Compound, Case, Method, Remark, Result
gaseous ZnMe2(NCMe), name: (acetonitrile)dimethylzinc, G0W0@ωB97X-D3(BJ)//ωB97X-D3(BJ), not checked against measurements, "binding energy of occupied level 14 counted down from the HOMO, degenerate levels counted once 21.0 eV; binding energy of occupied level 15 counted down from the HOMO, degenerate levels counted once 25.6 eV; binding energy of occupied level 16 counted down from the HOMO, degenerate levels counted once 29.2 eV"
clean (110) surface of GaAs, "N atom (bonded to 2 C and Zr; one of 2 alike) of intact adsorbed Zr(NMe2)4, areal coverage of 0.74 per square nanometer", PBEsol ΔSCF on r2SCAN+rVV10 geometries, "its lab check passed, but had no case like this", "N 1s binding energy (referenced to the vacuum level of the adsorbate-free surface, calibrated to one measured line) 403.33 eV"